DFT results

* 4H-SiC (P63mc) with Ga on 2.78% of the C sites (1.3×10²¹ cm⁻³), periodic array of neutral dopants, site beside 4 Si (hexagonal), at the undoped r2SCAN lattice, site symmetry 3m, no spin-orbit coupling: DFT (r2SCAN) (remark: not checked against measurements; another form is close in energy, and other methods may prefer it; the valence band edge is ill-defined) computed mean energy of the third-lowest minority-spin impurity band in the gap (above the valence band edge) 1.36 eV, computed bottom of the third-lowest minority-spin impurity band in the gap (above the valence band edge) 1.00 eV, computed top of the third-lowest minority-spin impurity band in the gap (above the valence band edge) 1.64 eV, filling of the third-lowest minority-spin impurity band in the gap 26 %, share on Ga of the third-lowest minority-spin impurity band in the gap 31 %, share on Ga's neighbors of the third-lowest minority-spin impurity band in the gap 25 %